crystal  system  method  remark  thermochemical threshold at 0 K [eV]
O₂ + H⁺ + 2e⁻ channel in the electron ionization of gas-phase HO₂  parent molecule: hydroperoxyl radical  r2SCAN-D4//ωB97X-D3(BJ)  not checked against measurements  15.48